First-principles data

* amorphous In-Ga-Zn oxide (In:Ga:Zn = 3:2:1), In atom (with a share of the trapped electrons; neighbours O at 2.19, 2.25, 2.27 and 2.27 Å; nearest metal In at 2.98 Å; 2.76 Å from the defect) at interstitial H (charge -1; as a hydroxyl; nearest metals Ga at 2.5 Å, Ga at 2.6 Å, Ga at 2.6 Å, In at 2.8 Å and In at 2.8 Å): r2SCAN (remark: not checked against measurements; a learned potential made the glass; it may ionize in a larger cell; metals trap two of the electrons, and in HSE06 such forms are almost never as stable as charge +1; includes a lasting rearrangement of the glass; without the cell's charged background, about 0.2 eV higher per unit of positive charge; with the core hole its sign may differ) In 1s binding energy shift in the initial-state approximation, relative to the In mean in the pristine film 0.57 eV, initial-state indium 1s core-electron binding energy minus that of the same atom without the defect 0.25 eV
* In-Zn-O in the amorphous phase (In:Zn at. ratio 1:1), In atom (bonded to 5 O and 1 H; to 5 O without the defect; 2.15 Å from the defect) at an O vacancy with one H 2.0 Å away (charge -1; as H on metal; the missing O was bonded to 1 In and 3 Zn; the metals nearest to the vacant site are In at 1.6 Å, Zn at 1.9 Å, Zn at 2.1 Å, Zn at 2.6 Å and Zn at 3.3 Å): r2SCAN (remark: not checked against measurements; a learned potential made the glass; it may ionize in a larger cell; metals trap two of the electrons, and in HSE06 such forms are almost never as stable as charge +1; without the cell's charged background, about 0.2 eV higher per unit of positive charge; with the core hole its sign may differ) In 1s binding energy shift in the initial-state approximation, relative to the In mean in the pristine film 0.21 eV, initial-state indium 1s core-electron binding energy minus that of the same atom without the defect -0.17 eV
* non-crystalline In–Ga–Zn oxide with [In]:[Ga]:[Zn] = 1:1:2, In atom (neighbours O at 2.07, 2.17, 2.40, 2.42 and 2.55 Å; H at 1.73 Å; nearest metal Zn at 3.21 Å; 1.73 Å from the defect) at an O vacancy holding two H (charge 0; as two H on metals; the missing O was bonded to 2 In and 2 Zn; nearest metals Zn at 1.8 Å, In at 2.2 Å, In at 2.4 Å, Zn at 2.6 Å and Ga at 3.3 Å): r2SCAN (remark: not checked against measurements; a learned potential made the glass; with the core hole its sign may differ) In 1s binding energy shift in the initial-state approximation, relative to the In mean in the pristine film 0.27 eV, initial-state indium 1s core-electron binding energy minus that of the same atom without the defect 0.17 eV
* amorphous In-Ga-Zn oxide (In:Ga:Zn = 4:1:1), In atom (neighbours O at 2.10, 2.12, 2.15 and 2.23 Å; H at 1.84 Å; nearest metal In at 3.17 Å; 1.84 Å from the defect) at an O vacancy holding two H (charge 0; as two H on metals; the missing O was bonded to 3 In and 1 Zn; nearest metals In at 2.2 Å, Zn at 2.2 Å, In at 2.3 Å, In at 2.5 Å and Ga at 3.2 Å): r2SCAN (remark: not checked against measurements; a learned potential made the glass; with the core hole its sign may differ) In 1s binding energy shift in the initial-state approximation, relative to the In mean in the pristine film 0.32 eV, initial-state indium 1s core-electron binding energy minus that of the same atom without the defect 0.07 eV
* amorphous In-Zn oxide (In:Zn = 5:1), In atom (bonded to 6 O; 2.34 Å from the defect) at an O vacancy (charge +2; the missing O was bonded to 4 In; nearest metals In at 2.3 Å, In at 2.7 Å, In at 2.7 Å, In at 2.8 Å and In at 3.4 Å): r2SCAN (remark: not checked against measurements; a learned potential made the glass; without the cell's charged background, about 0.2 eV higher per unit of positive charge; with the core hole its sign may differ) In 1s binding energy shift in the initial-state approximation, relative to the In mean in the pristine film 0.39 eV, initial-state indium 1s core-electron binding energy minus that of the same atom without the defect -0.18 eV
* In-Zn-O in the amorphous phase (In:Zn at. ratio 2:1), In atom (bonded to 5 O; 3.86 Å from the defect) at an O vacancy (charge 0; the missing O was bonded to 1 In and 2 Zn; nearest metals Zn at 1.7 Å, In at 1.8 Å, Zn at 2.4 Å, In at 3.5 Å and In at 3.5 Å): r2SCAN (remark: not checked against measurements; a learned potential made the glass; includes a lasting rearrangement of the glass; with the core hole its sign may differ) In 1s binding energy shift in the initial-state approximation, relative to the In mean in the pristine film 0.30 eV, initial-state indium 1s core-electron binding energy minus that of the same atom without the defect 0.12 eV
* non-crystalline In–Ga–Zn oxide with [In]:[Ga]:[Zn] = 2:1:2, In atom (with a share of the trapped electrons; neighbours O at 2.07, 2.22, 2.27 and 2.46 Å; nearest metal In at 2.87 Å; 2.97 Å from the defect) at interstitial H (charge -1; as a hydroxyl; nearest metals Zn at 2.5 Å, In at 2.8 Å, In at 3.0 Å, In at 3.1 Å and Zn at 3.2 Å): r2SCAN (remark: not checked against measurements; a learned potential made the glass; metals trap two of the electrons, and in HSE06 such forms are almost never as stable as charge +1; without the cell's charged background, about 0.2 eV higher per unit of positive charge; with the core hole its sign may differ) In 1s binding energy shift in the initial-state approximation, relative to the In mean in the pristine film 0.20 eV, initial-state indium 1s core-electron binding energy minus that of the same atom without the defect -0.20 eV
* non-crystalline In–Ga–Zn oxide with [In]:[Ga]:[Zn] = 5:1:6, In atom (bonded to 5 O; 2.61 Å from the defect) at interstitial H (charge +1; as a hydroxyl; nearest metals Zn at 2.2 Å, In at 2.5 Å, Zn at 2.5 Å, In at 2.5 Å and In at 2.6 Å): r2SCAN (remark: not checked against measurements; a learned potential made the glass; without the cell's charged background, about 0.2 eV higher per unit of positive charge; with the core hole its sign may differ) In 1s binding energy shift in the initial-state approximation, relative to the In mean in the pristine film 0.16 eV, initial-state indium 1s core-electron binding energy minus that of the same atom without the defect 0.21 eV
* amorphous In-Ga-Zn oxide (In:Ga:Zn = 3:1:1), In atom (neighbours O at 2.10, 2.17, 2.18, 2.18 and 2.26 Å; nearest metal In at 3.27 Å), defect-free, quenched sample 8: r2SCAN (remark: not checked against measurements; a learned potential made the glass) In 1s binding energy shift in the initial-state approximation, relative to the In mean in the pristine film 0.50 eV
* In-Ga-O in the amorphous phase (In:Ga at. ratio 2:1), In atom (bonded to 5 O; 3.23 Å from the defect) at an O vacancy holding one H (charge -1; as H on metal; the missing O was bonded to 1 In and 2 Ga; nearest metals In at 1.5 Å, Ga at 2.1 Å, Ga at 2.1 Å, In at 3.2 Å and Ga at 3.4 Å): r2SCAN (remark: not checked against measurements; a learned potential made the glass; the structure isn't a minimum in HSE06; it may ionize in a larger cell; metals trap two of the electrons, and in HSE06 such forms are almost never as stable as charge +1; without the cell's charged background, about 0.2 eV higher per unit of positive charge; with the core hole its sign may differ) In 1s binding energy shift in the initial-state approximation, relative to the In mean in the pristine film 0.00 eV, initial-state indium 1s core-electron binding energy minus that of the same atom without the defect 0.07 eV
* non-crystalline In–Ga–Zn oxide with [In]:[Ga]:[Zn] = 2:1:1, In atom (bonded to 5 O; 3.14 Å from the defect) at an O vacancy with one H 3.7 Å away (charge -1; as H on metal; the missing O was bonded to 1 In, 1 Ga and 1 Zn; the metals nearest to the vacant site are In at 2.2 Å, In at 2.6 Å, Ga at 3.3 Å, Zn at 3.6 Å and Ga at 3.8 Å): r2SCAN (remark: not checked against measurements; a learned potential made the glass; it may ionize in a larger cell; metals trap two of the electrons, and in HSE06 such forms are almost never as stable as charge +1; includes a lasting rearrangement of the glass; without the cell's charged background, about 0.2 eV higher per unit of positive charge; with the core hole its sign may differ) In 1s binding energy shift in the initial-state approximation, relative to the In mean in the pristine film -0.12 eV, initial-state indium 1s core-electron binding energy minus that of the same atom without the defect 0.02 eV
* non-crystalline In–Ga–Zn oxide with [In]:[Ga]:[Zn] = 1:4:1, In atom (bonded to 6 O; 3.53 Å from the defect) at an O vacancy (charge +2; the missing O was bonded to 3 In and 1 Ga; nearest metals In at 2.4 Å, In at 2.5 Å, In at 2.5 Å, Ga at 2.5 Å and Ga at 3.2 Å): r2SCAN (remark: not checked against measurements; a learned potential made the glass; includes a lasting rearrangement of the glass; without the cell's charged background, about 0.2 eV higher per unit of positive charge; with the core hole its sign may differ) In 1s binding energy shift in the initial-state approximation, relative to the In mean in the pristine film 0.21 eV, initial-state indium 1s core-electron binding energy minus that of the same atom without the defect -0.17 eV
* non-crystalline In–Ga–Zn oxide with [In]:[Ga]:[Zn] = 2:3:1, In atom (bonded to 5 O; to 6 O without the defect; 2.46 Å from the defect) at interstitial H (charge -1; as H on metal; nearest metals In at 1.8 Å, Ga at 1.9 Å, In at 2.5 Å, Zn at 2.6 Å and In at 3.2 Å): r2SCAN (remark: not checked against measurements; a learned potential made the glass; usually not the lowest form at this charge; without the cell's charged background, about 0.2 eV higher per unit of positive charge; with the core hole its sign may differ) In 1s binding energy shift in the initial-state approximation, relative to the In mean in the pristine film -0.02 eV, initial-state indium 1s core-electron binding energy minus that of the same atom without the defect 0.12 eV
* In-Ga-O in the amorphous phase (In:Ga at. ratio 3:1), In atom (bonded to 6 O; 3.94 Å from the defect) at an O vacancy (charge 0; the missing O was bonded to 3 In and 1 Ga; nearest metals In at 1.5 Å, In at 2.4 Å, Ga at 2.5 Å, In at 2.6 Å and In at 2.8 Å): r2SCAN (remark: not checked against measurements; a learned potential made the glass; it may ionize in a larger cell; includes a lasting rearrangement of the glass; with the core hole its sign may differ) In 1s binding energy shift in the initial-state approximation, relative to the In mean in the pristine film 0.10 eV, initial-state indium 1s core-electron binding energy minus that of the same atom without the defect -0.10 eV
* amorphous In-Ga-Zn oxide (In:Ga:Zn = 5:1:3), In atom (bonded to 5 O; 3.89 Å from the defect) at an O vacancy (charge +2; the missing O was bonded to 2 In and 2 Zn; nearest metals Zn at 2.4 Å, In at 2.6 Å, Zn at 2.6 Å, In at 2.7 Å and In at 3.3 Å): r2SCAN (remark: not checked against measurements; a learned potential made the glass; includes a lasting rearrangement of the glass; without the cell's charged background, about 0.2 eV higher per unit of positive charge; with the core hole its sign may differ) In 1s binding energy shift in the initial-state approximation, relative to the In mean in the pristine film -0.11 eV, initial-state indium 1s core-electron binding energy minus that of the same atom without the defect -0.09 eV
* In-Zn-O in the amorphous phase (In:Zn at. ratio 1:5), In atom (bonded to 5 O; 3.06 Å from the defect) at interstitial H (charge -1; as H on metal; nearest metals Zn at 1.7 Å, Zn at 1.7 Å, Zn at 2.1 Å, Zn at 2.6 Å and In at 3.1 Å): r2SCAN (remark: not checked against measurements; a learned potential made the glass; usually not the lowest form at this charge; without the cell's charged background, about 0.2 eV higher per unit of positive charge; with the core hole its sign may differ) In 1s binding energy shift in the initial-state approximation, relative to the In mean in the pristine film -0.20 eV, initial-state indium 1s core-electron binding energy minus that of the same atom without the defect -0.26 eV
* amorphous In-Ga-Zn oxide (In:Ga:Zn = 10:1:1), In atom (bonded to 5 O; to 6 O without the defect; 2.48 Å from the defect) at an O vacancy (charge 0; the missing O was bonded to 4 In; nearest metals In at 1.7 Å, In at 2.0 Å, In at 2.5 Å, In at 2.9 Å and Zn at 3.7 Å): r2SCAN (remark: not checked against measurements; a learned potential made the glass; with the core hole its sign may differ) In 1s binding energy shift in the initial-state approximation, relative to the In mean in the pristine film 0.04 eV, initial-state indium 1s core-electron binding energy minus that of the same atom without the defect 0.38 eV
* non-crystalline In–Ga–Zn oxide with [In]:[Ga]:[Zn] = 2:1:3, In atom (bonded to 6 O; 3.10 Å from the defect) at an O vacancy (charge +2; the missing O was bonded to 1 In and 3 Zn; nearest metals Zn at 1.9 Å, Zn at 2.1 Å, In at 2.5 Å, Zn at 2.6 Å and Zn at 3.1 Å): r2SCAN (remark: not checked against measurements; a learned potential made the glass; without the cell's charged background, about 0.2 eV higher per unit of positive charge; with the core hole its sign may differ) In 1s binding energy shift in the initial-state approximation, relative to the In mean in the pristine film -0.18 eV, initial-state indium 1s core-electron binding energy minus that of the same atom without the defect -0.24 eV
* amorphous In-Ga oxide (In:Ga = 1:1), In atom (with a share of the trapped electrons; neighbours O at 2.18, 2.19, 2.22, 2.31 and 2.49 Å; nearest metal Ga at 2.79 Å; 4.82 Å from the defect) at an O vacancy holding one H (charge -1; as H on metal; the missing O was bonded to 1 In and 2 Ga; nearest metals Ga at 1.7 Å, In at 2.0 Å, Ga at 3.0 Å, Ga at 3.5 Å and Ga at 3.5 Å): r2SCAN (remark: not checked against measurements; a learned potential made the glass; it may ionize in a larger cell; metals trap two of the electrons, and in HSE06 such forms are almost never as stable as charge +1; includes a lasting rearrangement of the glass; without the cell's charged background, about 0.2 eV higher per unit of positive charge; with the core hole its sign may differ) In 1s binding energy shift in the initial-state approximation, relative to the In mean in the pristine film 0.02 eV, initial-state indium 1s core-electron binding energy minus that of the same atom without the defect 0.07 eV